Compound	Space group	Functional	Field gradient Vzz (Sn) [×10²¹ V/m²]	Field gradient's asymmetry (Sn)
Ca3Ag8Sn	R3m	r2SCAN	0.22	0.00